First-principles data

2H-aluminum nitride, B_Al–B_Al complex, charge -1, spin 1/2, about C1 symmetry, nucleus: Al with 4 N at 1.88 to 1.93 Å, 2.47 Å from the atom with the most spin / PBEsol on HSE06 geometries (remark: this charge is never the stable one) / ²⁷Al quadrupolar coupling constant -2.02 MHz / net unpaired spin inside the atomic Voronoi polyhedron 0.066 electrons
alpha-aluminum oxide (space group #167), Au_Al defect, charge -1, spin 1/2, about C1 symmetry, nucleus: Al with 6 O at 1.84 to 2.01 Å, 2.86 Å from the atom with the most spin / DD-PBE0 on HSE06 geometries / ²⁷Al quadrupolar coupling constant 1.85 MHz / net unpaired spin inside the atomic Voronoi polyhedron -0.003 electrons